First-principles data

| Formula | Space group | Case | Theory | Result | observed |
|---|---|---|---|---|---|
| AuAgIn<sub>2</sub>O<sub>4</sub> | P-6m2 | external pressure of 4 GPa | HSE | calculated energy gap 0.8 eV | - |
| cotunnite HfO<sub>2</sub> | - | +2.4% (001) biaxial strain | GGA-PBEsol | lowest ω<sub>opt</sub>(Γ) (< 0 if imaginary) 81.53 1/cm; average high-frequency dielectric constant 5.812; n<sub>∞</sub> (orientational average) 2.411 | unstrained HfO2 (phase not stated): electronic permittivity 4 (from refractive index squared), refractive index 1.95 (infrared) |
| VAl | Cm | - | BEEF-vdW | calculated energy gap 0.0 eV | - |
| CuNi<sub>4</sub>AlP | P4/mmm | - | HSE | calculated energy gap 0.0 eV | - |